| formula | space group | theory | density of electronic states at εF [per eV per atom] |
|---|---|---|---|
| MnPd7As2 | I4/mmm | r²SCAN | 0.36 |
| La6Ge2SiTe3 | C2/m | r2SCAN+rVV10 | 0.092 |